Calculations on Ag3Mo3O9(AsO4) (P-1, #2) with r²SCAN yield an arsenic electric field gradient (Vzz) of -5.59 ×10²¹ V/m², an As quadrupolar asymmetry parameter ηQ of 0.61, an As quadrupolar coupling magnitude of 42.0 MHz and a highest nuclear quadrupole resonance frequency of arsenic of 22.3 MHz.
With r²SCAN, we obtain for barium indium rhenium oxide (Ba2InReO6) (Fm-3m, #225) an atomic volume of 14.0 A^3/atom.